{"formula": "(100)-oriented CdZn2Te3 surface", "sg": "Cmc21", "case": "thickness t = 13.1 Å", "xc": "bond-order (force field)", "specific surface energy [J/m^2]": 0.71}
{"formula": "(100)-oriented YScGa surface", "sg": "P4/nmm", "case": "thickness t = 6.4 Å", "xc": "DFT-LDA", "workfunction [eV]": 2.71}
{"formula": "Rb2Si2Se5", "sg": "C2/c", "xc": "GGA-PBEsol", "calculated smallest direct gap [eV]": 2.428}
{"formula": "Cs2ReFBr5", "sg": "I4mm", "case": "(100) surface, 14.9 Å film", "xc": "HSE06 hybrid DFT", "remark": "not the ground state", "ionisation energy [eV]": 6.59}
{"formula": "Na2FeSe2", "sg": "Ibam", "xc": "HSE06 hybrid DFT", "remark": "not the ground state", "cell length a [angstrom]": 6.746, "b lattice parameter [angstrom]": 12.01, "cell length c [angstrom]": 5.757}
{"formula": "RhNi5Cu6", "sg": "P2/m", "xc": "r2SCAN meta-GGA", "density of electronic states g(E) within roughly 0.4 eV on either side of the Fermi level [states/eV per atom]": 1.102, "near-EF spin polarization [%]": -54.68, "maximum local spin moment [μB]": 0.603}
{"formula": "L10 VIr", "sg": "P4/mmm", "case": "Ga incorporated on the Ir sublattice, 12.5% Ga doping", "xc": "r2SCAN meta-GGA", "density of electronic states g(E) within roughly 0.4 eV on either side of the Fermi level [states/eV per atom]": 0.864}
{"formula": "(10-10)-oriented SrCa2MgAu4 surface", "sg": "R-3m", "case": "thickness t = 7.2 Å", "xc": "GGA-PBEsol", "workfunction [eV]": 2.72}
{"formula": "Y3Co7Ni2", "sg": "C2/m", "case": "neutral antisite Y on the Ni sublattice, 36 atoms per supercell, pure elements as reference", "xc": "PET-OMat-S (machine-learned potential)", "defect formation energy [eV]": 1.25}
{"formula": "Na2MgZrSe4", "sg": "P2/m", "case": "neutral Mg vacancy, 32-atom cell", "xc": "vdW-DF-C09", "total spin moment per cell [μB]": 0.002, "maximum local spin moment [μB]": 0.000}
{"formula": "Y4IrAg3", "sg": "P4/mmm", "xc": "r²SCAN-L", "remark": "doubtful: it includes the strain energy of another functional's geometry", "ΔEf [eV/atom]": -0.45}
{"formula": "(110)-oriented strontium hexafluorogermanate surface", "sg": "Fm-3m", "case": "thickness t = 8.9 Å", "xc": "HSE06 hybrid DFT", "calculated smallest direct gap [eV]": 6.742}
{"formula": "Zr2Co2Sn", "sg": "P4/mbm", "case": "(100) surface, 10.6 Å film", "xc": "GGA-PBEsol", "specific surface energy [J/m^2]": 1.95}
{"formula": "Sr2La2O5", "sg": "Cmce", "case": "Ba incorporated on the La sublattice, substituted fraction x = 1/8", "xc": "GGA-PBEsol", "remark": "doubtful: the moment doesn't fit the electron count, so bands are partly filled on this k-mesh", "total spin moment per cell [μB]": 0.538, "maximum local spin moment [μB]": 0.060}
{"formula": "ZrPdAs", "sg": "P63/mmc", "xc": "GGA-PBEsol", "calculated energy gap between occupied and unoccupied states [eV]": 0.000}
{"formula": "TiCo8", "sg": "I4/mmm", "xc": "PBEsol+DMFT", "highest long-lived on-site d-electron moment in the paramagnetic (PM) phase [μB]": 0.663, "largest instantaneous d-shell magnetic moment [μB]": 1.612, "mass enhancement m*/m": 2.046}
{"formula": "CoAl2TeO8", "sg": "Cmmm", "xc": "GGA-PBEsol", "ΔEf [eV/atom]": -1.87}
{"formula": "Ti4GaC2", "sg": "Cmcm", "case": "neutral Ga vacancy, 42-atom simulation cell", "xc": "HSE06 hybrid DFT", "density of electronic states g(E) within roughly 0.4 eV on either side of the Fermi level [states/eV per atom]": 0.410}
{"formula": "InGa5TeSe5", "case": "neutral Ga vacancy (site 4 of 5) in a sheet, 36-atom simulation cell", "xc": "HSE06 hybrid DFT", "remark": "doubtful", "ionisation energy [eV]": 5.57}
{"formula": "orthorhombic ZnGeN2", "sg": "Pna21", "case": "(010) surface, 12.8 Å film", "xc": "LAK", "E_vac − E_CBM [eV]": 4.04}
{"formula": "Fe2ZnGa", "sg": "P4/mmm", "xc": "PBEsol+DMFT", "highest long-lived on-site d-electron moment in the paramagnetic (PM) phase [μB]": 1.917, "largest instantaneous d-shell magnetic moment [μB]": 2.353}
{"formula": "MoWVSe6", "sg": "Cm", "xc": "r²SCAN+D3(BJ)", "ΔEf [eV/atom]": -0.72}
{"formula": "(11-20)-oriented KTlI2 surface", "sg": "R-3m", "case": "thickness t = 9.8 Å", "xc": "HSE06 hybrid DFT", "ionisation energy [eV]": 5.81}
{"formula": "PtNiCuAl", "sg": "Pmmm", "xc": "SOGGA11", "density of electronic states g(E) within roughly 0.4 eV on either side of the Fermi level [states/eV per atom]": 0.339}